Calculated properties

rock-salt GdAs by DFT-PBE -> magnetization M 3.5 Bohr magnetons per atom
TiSiC2 (space group R3m) by DFT-PBE -> C13 93.36 GPa, C33 363.5 GPa, C44 31.06 GPa, Poisson's ratio from the Hill-averaged bulk and shear moduli 0.326
Ag5In3O4 (space group C2/m), pressure: 2 GPa by PET-OMAD-S (machine-learned potential) -> atomic volume 18 Å³ per atom
Mo2W2TiHf (space group Imm2), +2% biaxial (001) strain at constant perpendicular cell length by DFT-PBEsol -> electronic DOS in a window of about ±0.2 eV centered on the Fermi energy 0.503 states/eV per atom, strain-induced change in total energy 18.84 meV atom⁻¹, mean in-plane normal stress in the tension-positive convention 8.968 GPa
SnIn (space group Cmme), biaxial ε∥ = -3%, (100) plane by PET-MAD-S 1.6 (machine-learned potential) -> atomic volume 27 Å³ per atom
Al3Hg6Eu2 (space group R-3c) by PBE+U -> computed band gap on the k-point mesh, which may exceed the true gap (0 if below 0.1 eV) 0.00 eV
BiHgO2 (space group P4mm), pressure: 8 GPa by PET-MAD-S 1.6 (machine-learned potential) -> atomic volume 16 Å³ per atom
Al2NiRu (space group P4/mmm) by AM05 -> electronic DOS in a window of about ±0.2 eV centered on the Fermi energy 0.357 states/eV per atom, mean Fermi velocity ⟨vF⟩ 5.260 10⁵ m/s